infinite-layer SrCuO<sub>2</sub>, Mo at the Sr position, 1 in every 8 substituted / DFT-r2SCAN (remark: doubtful) / substitution energy E<sub>sub</sub> 2.79 eV
Ti<sub>4</sub>CuAl<sub>5</sub> (space group No. 156), Cd at the Al position (site 4 of 5), 1 in every 20 substituted / DFT-r2SCAN / substitution energy E<sub>sub</sub> 0.96 eV